Nitrogen-site phosphorus in Hf2CN (I4_1/amd, tetragonal) (1 in every 8 substituted) was studied in PBEsol, where its substitution energy E_sub equals 3.23 eV.

Within r2SCAN, germanium-site indium in GeSi12C (R3m, rhombohedral) (1 in every 4 substituted) is found to have a cell length a of 3.768 Å, a c-axis length of 65.25 Å, a ⟨d_NN⟩ (dopant site, 4-fold coordination) of 2.503 Å and a volume change per atom of 0.810 %.

Within PBEsol, RhMo2Ta3 (Cmmm, orthorhombic) is found to have a lowest q = 0 optical phonon frequency ν_opt (minus sign if imaginary) of 102.0 cm⁻¹.

Within r2SCAN+SOC, the (110) surface of MgScRhPd (F-43m) (8.9 Å film) is found to have a vacuum work function of 4.05 eV.

Within optPBE-vdW, titanium-site tin in AgTi2 (I4/mmm, tetragonal) (1 in every 18 substituted) is found to have an electronic DOS in a window of about ±0.4 eV centered on the Fermi energy of 0.874 states/eV per atom.

Within HISS, Al2NiTi(11-20) surface (P3m1, trigonal) (9.8 Å thick film) is found to have a vacuum work function of 3.62 eV.

The (100) surface of PdAu (Pmma) (4.7 Å film) was studied in r2SCAN, where its vacuum work function equals 5.37 eV.

Nb2SrKO6 (Cmmm, orthorhombic) was studied in r2SCAN, where its cell length a equals 8.033 Å, its unit cell dimension b equals 8.037 Å and its c-axis length equals 4.012 Å.